Computed values

Ni<sub>4</sub>SnO<sub>8</sub> (nickel tin oxide) (space group R-3m, No. 166) was studied in PBE+U, where its lattice parameter a equals 5.809 Å and its c-axis length equals 15.07 Å.